Calculated properties

[DFT-PBE] CdZnTe2 (R3m): volume = 33 Å3/atom
[PET-OMat-S+D3(BJ) (machine-learned potential)] In2Al2SSe3 (P3m1): volume = 26 Å3/atom